Within LDA, Li<sub>4</sub>Cd<sub>2</sub>SnPd (space group P4/mmm) (remark: doubtful: it includes the strain energy of another functional's geometry) is found to have a ΔH<sub>mix</sub> relative to Li<sub>2</sub>CdPd (Fm-3m) and Li<sub>2</sub>CdSn (Fm-3m) of 20.70 meV per atom.